Simulation summary

According to r2SCAN+rVV10, a shorted capacitor of polar (Pca21) Hf0.5Zr0.5O2 (001) between Ti-ended TiN(111) electrodes (8 cation planes thick, ordered alloy, rock-salt TiN strained to fit the film, abrupt single-domain model, polarization counted from cubic fluorite, with Nb in place of the metal of the electrode's first plane at its top interface, polarized toward the top interface, at the interface that the polarization points away from) (remark: not checked against measurements) has an areal density of O(film)–Ti(electrode) contacts of 22.7 per nm², a shortest distance from a film oxygen atom to an electrode titanium atom of 2.07 Å, an average O(film)–Ti(electrode) contact distance of 2.15 Å, an areal density of Zr(film)–Ti(electrode) contacts of 12.6 per nm², a shortest distance from a film zirconium atom to an electrode titanium atom of 2.94 Å and an average Zr(film)–Ti(electrode) contact distance of 3.44 Å.